compound	system	method	mean nearest-neighbour distance [angstrom]	distance between the outermost atomic planes [angstrom]	substituent–host NN distance in the slab [angstrom]
MgMnPtRh	(110) film, thickness ~9 Å, Zn replacing the outermost Mg atoms	DFT-PBEsol	2.590	6.637	2.624